Computed values

Calculations on gaseous Hf(SiH3)4⁻ (doublet, anion of: tetrakis(silyl)hafnium) with ωB97X-D3(BJ) yield a zero-point energy of 2.528 eV.
With r2SCAN meta-GGA, we obtain for an O atom (bonded to 1 Ga and 2 Zn; 3.06 Å from the defect) at an O vacancy (charge +2; the missing O was bonded to 1 Ga and 3 Zn; nearest metals Zn at 1.8 Å, Ga at 2.0 Å, Zn at 2.8 Å, Zn at 2.8 Å and In at 3.5 Å) in a-InGaZnO4 at a low density of 5.24 g/cm³ (remark: not checked against measurements; a learned potential made the glass; includes a lasting rearrangement of the glass; without the cell's charged background, about 0.2 eV higher per unit of positive charge; with the core hole its sign may differ) an initial-state O 1s binding-energy shift (relative to its element's mean in the defect-free film) of -0.02 eV and an initial-state O 1s binding-energy shift (relative to the same atom without the defect) of 0.30 eV.
Calculations on SiH* dissociation to H* + Si* over Si-terminated TaSi2(10-12) with rev-vdW-DF2 yield a Si-H distance in the transition state (breaking bond) of 1.61 Å, a magnitude of the transition state's imaginary frequency (rigid slab) of 335 cm-1, a net Bader charge on the adsorbate in the transition state of -0.21 e and a zero-point correction to the forward barrier of -0.06 eV.
Calculations on the Ta-containing Σ7 (0001) CSL twist boundary in hcp Ru (0.75 solute atoms per nm²) with DFT (PBEsol) (remark: the same calculation in r2SCAN missed its lab check) yield a segregation energy from its most stable site in bulk Ru (negative if bound) (most stable site) of -0.35 eV.
Calculations on the reaction Hf(NMe2)2* + Cl* + HNMe2(g) → Hf(NMe2)3* + HCl(g) at a top Hf atom (originally bonded to 4 O and 3 Cl) on chlorine-terminated m-HfO2(-111) with a Cl surface density of 9.2 nm⁻² (1.31 nm² cell) with HSE06-D3(BJ)//r2SCAN+rVV10 (remark: not checked against measurements; includes the strain of a crowded layer; may include a rearrangement of the surface) yield a reaction energy of the ligand's uptake of 1.46 eV.
Calculations on the gas-phase reaction SiCl3OC(CH3)(CHC(CH3)(O)) → CH3CCC(CH3)O + SiCl3OH with ωB97M(2)//PBE0-D3(BJ) (remark: the same calculation in ωB97M-V missed its lab check on main-group barriers) yield an activation enthalpy at 298 K (one step) of 311.1 kJ/mol.
With r2SCAN+rVV10//rev-vdW-DF2, we obtain for the reaction Co(NO)* → Co* + NO* on Co/Si-terminated CoSi(100) precovered with 15.4 Si per nm² (1.17 nm² cell) (remark: the same calculation in rev-vdW-DF2 missed its lab check on clean surfaces' barriers; the surface itself rearranges; the layer rearranges into a higher form than its reference, and a lower one may exist; the energy of spin polarization is rev-vdW-DF2's; the program warned about an electronic state; the slab's lower magnetic state isn't used) a reverse activation barrier from the separately adsorbed products of 2.04 eV.
With HSE06 ΔSCF, we obtain for a C atom (bonded to 1 C at 1.57 Å and 3 Si at 1.94 to 1.95 Å; 1.7 Å from the defect's centre; 3.2 Å into the 4H-SiC from the interface at the C face (000-1) of 4H-SiC) at a Si vacancy (charge +1; spin moment 1 μB; 3.9 Å into the 4H-SiC from the interface at the C face (000-1) of 4H-SiC) in a stack of model 4 of the polar SiO2/4H-SiC interfaces (remark: atoms' shifts narrowly missed their lab check; one small model of the interface; the mean of any spin-split line; atoms move off their sites) a core-level C 1s binding-energy shift (relative to the same atom without the defect) of 1.07 eV.
With ωB97M-V/SMD//B3LYP-D4 with 12 explicit outer waters, we obtain for [Cu(C2H7NO)2]⁺(aq) (linear, singlet, ligand bound by 2 amine N, protonated at alcohol O ×2; ligand, in any protonation state: ethanolamine) a total intrinsic atomic orbital charge on the outer waters of -0.01 e.
Calculations on TiO2 in the rutile structure with Ti partially replaced by Sc and Ta (1 and 1, respectively, in 8 formula units) (lowest arrangement found, stress-free, space group Cm, the ideal rutile cell's axes a ≤ b) with r2SCAN+rVV10 (remark: not checked against measurements; functionals give different space groups) yield a lattice constant a of 4.633 Å, a lattice constant b of 4.633 Å, a lattice constant c of 2.998 Å, a volume per formula unit of 32.17 Å³ and a largest deviation of a cell angle from 90° of 0.7 degrees.
Calculations on tetragonal LaRhSi3 (#107) (r2SCAN structure) with r2SCAN meta-GGA yield a product ρλ of resistivity and mean free path (constant mean free path, along a) of 16.6 ×10⁻¹⁶ Ω m², a product ρλ of resistivity and mean free path (constant mean free path, along c) of 18.3 ×10⁻¹⁶ Ω m² and a product ρλ of resistivity and mean free path (constant mean free path, from the conductivity's mean over directions) of 17.1 ×10⁻¹⁶ Ω m².
With one-shot HSE06 on r2SCAN+rVV10 orbitals and geometries, we obtain for a freestanding (011)-oriented Hf0.5Zr0.5O2 thin film 8 cation layers thick, cut from the ferroelectric orthorhombic Pca2_1 phase (polar axis c, Hf and Zr in alternate planes, with 2 × (F⁻ added on the positive face and O replaced by F on the negative face) per 37 Å² cell, faces named by its polarization as cut) (remark: not checked against measurements; the film left that phase as it relaxed, and what it became depends on the search; rough, as the bare film leaves this phase) an energy change from the bare film (per pair of charges put on the faces, taking up HF and giving off H2O, negative if favorable) of -1.417 eV.